Computed values

Ca₂GeSe₃ in Immm by r²SCAN with spin–orbit coupling => intrinsic σ/τ along the a axis at 900 K 0.00023 ×10¹⁸ per Ω m s, b-axis electrical conductivity per relaxation time σ/τ of the undoped material at 900 K 0.0077 ×10¹⁸ per Ω m s, intrinsic electrical conductivity in the c direction divided by the relaxation time at 900 K 6.7e-05 ×10¹⁸ per Ω m s
Rb₂PtTe₂ in Immm by HSE06 with spin–orbit coupling => intrinsic σ/τ along the a axis at 900 K 0.0018 ×10¹⁸ per Ω m s, b-axis electrical conductivity per relaxation time σ/τ of the undoped material at 900 K 0.0016 ×10¹⁸ per Ω m s, intrinsic electrical conductivity in the c direction divided by the relaxation time at 900 K 3.3e-05 ×10¹⁸ per Ω m s
Cs₂SiAs₂ in Ibam by r²SCAN with spin–orbit coupling => intrinsic σ/τ along the a axis at 900 K 0.00083 ×10¹⁸ per Ω m s, b-axis electrical conductivity per relaxation time σ/τ of the undoped material at 900 K 0.00075 ×10¹⁸ per Ω m s, intrinsic electrical conductivity in the c direction divided by the relaxation time at 900 K 0.0034 ×10¹⁸ per Ω m s
In₂GeS₄ in Pnma by r²SCAN with spin–orbit coupling (remark: The undoped crystal's own electrons and holes change the coefficient by 10 μV/K or more up to 10¹⁸ per cm³ at 900 K, and the second set's often at heavier doping and lower temperature too. Those values hang on the gap, and on giving electrons and holes the same relaxation time. r2SCAN usually makes a gap too narrow. HSE06 gives these bands a gap of 1.30 eV) => intrinsic σ/τ along the a axis at 600 K 0.00049 ×10¹⁸ per Ω m s, intrinsic σ/τ along the a axis at 900 K 0.017 ×10¹⁸ per Ω m s, b-axis electrical conductivity per relaxation time σ/τ of the undoped material at 600 K 0.00092 ×10¹⁸ per Ω m s, b-axis electrical conductivity per relaxation time σ/τ of the undoped material at 900 K 0.032 ×10¹⁸ per Ω m s, intrinsic electrical conductivity in the c direction divided by the relaxation time at 600 K 0.00035 ×10¹⁸ per Ω m s, intrinsic electrical conductivity in the c direction divided by the relaxation time at 900 K 0.011 ×10¹⁸ per Ω m s